crystal  symmetry  functional  lattice constant b [Å]  lattice constant c [Å]  density [g/cm³]  mean distance to the nearest neighbour [Å]  shortest distance from C to its first shell of neighbours [Å]  longest distance from C to its first shell of neighbours [Å]
triclinic C$_{14}$H$_{14}$B$_2$N$_2$O$_{12}$Pt  P$\bar{1}$  r2SCAN+D3(BJ)  10.36  12.18  2.361  1.151  1.079  1.583